DFT results

r2SCAN+rVV10 gives a TmCsSiS4(010) slab (space group P212121, #19) (terminated by a half layer of S, with S beneath) a specific surface energy of 0.36 J/m2. r²SCAN predicts that the (210) surface of CaScO(BO3) (space group Pnma) (ending in 3 O over OB) has a specific surface energy of 0.77 J/m2. r²SCAN predicts that the (01-12) face of FeRh4Ge2 (iron rhodium germanide) (space group R-3m, #166) (terminated by a half layer of Fe, with 2 Rh beneath) has a specific surface energy of 1.89 J/m2. r²SCAN predicts that a magnesium orthovanadate(110) slab (space group Cmce, #64) (O-terminated, with a half layer of O and MgVO beneath) has a specific surface energy of 1.04 J/m2. r²SCAN predicts that the (100) face of BaCu2S2 (barium copper sulfide) (space group Pnma, #62) (Ba-terminated, with S beneath) has a specific surface energy of 0.69 J/m2. r²SCAN predicts that an intermetallic CaY4Ag5(101) slab (space group P4/mmm, #123) (YAg-terminated, with YAg and CaAg beneath) has a specific surface energy of 1.19 J/m2. r²SCAN predicts that the (010) surface of clinopyroxene MgGeO3 (space group C2/c) (ending in 2 O over Mg) has a specific surface energy of 1.04 J/m2. r²SCAN predicts that a thallium(III) fluoride(031) slab (space group Pnma, #62) (terminated by 0.5 F (out of 2 F), with a half layer of F, 0.5 F (out of 2 F), a half layer of Tl, a half layer of Tl, 1.5 F (out of 2 F), a half layer of F, F, 1.5 F (out of 2 F) and Tl beneath) has a specific surface energy of 0.49 J/m2. r²SCAN predicts that a ZrNiAl-type SnPdLa(10-10) slab (terminated by a half layer of SnPdLa, with Sn beneath) has a specific surface energy of 1.09 J/m2. r²SCAN gives the (10-11) surface of NiAs-type AlAs (space group P63/mmc) (ending in half a plane of Al over As) a specific surface energy of 0.45 J/m2. r2SCAN+rVV10 gives the (001) face of Cs4PbO3 (cesium lead oxide) (space group P21, #4) (O-terminated, with Cs beneath) a specific surface energy of 0.28 J/m2. r²SCAN predicts that the (100) face of BiCuPtS3 (bismuth copper platinum sulfide) (space group P212121, #19) (Bi-terminated, with Cu, 3 S, Bi, 2 Pt, Cu and 3 S beneath) has a specific surface energy of 0.60 J/m2. r²SCAN gives the (10-10) face of Y3PtAl3Ge2 (yttrium platinum aluminum germanide) (space group P-62m, #189) (Y-terminated, with Ge beneath) a specific surface energy of 1.05 J/m2. r²SCAN predicts that the (13-2) surface of Sc5Ga3 (space group C2/m) (ending in Sc over ScGa) has a specific surface energy of 1.33 J/m2. r²SCAN predicts that the (01-15) surface of Ba3(PO4)2 (space group R-3m) (ending in 3 O over O) has a specific surface energy of 0.69 J/m2. r²SCAN predicts that the (10-12) surface of AgZnScF6 (space group P-31c) (ending in 2 F over 2 F and ZnSc) has a specific surface energy of 0.45 J/m2.